Computed values

amorphous InGaZnO4 of low density (5.24 g/cm³), In atom (bonded to 6 O at 2.12 to 2.40 Å), defect-free, quenched sample 2; LAK on r2SCAN geometries (remark: such values missed their lab check, which had only other elements; a learned potential made the glass); quadrupole coupling C_Q of ¹¹⁵In 227 MHz